Calculated properties

Mg₄AlB₁₀ (No. 191) was studied in r2SCAN, where its volume equals 9.3 Å^3/atom.